Al3Cu4Te7 in Imm2, orthorhombic was studied in r2SCAN, where its shear modulus equals 23 GPa and its Young's modulus equals 60 GPa.
Within r2SCAN+U, Co2ScAl3O8 in P4332 is found to have a shear modulus of 92 GPa and a Young's modulus of 239 GPa.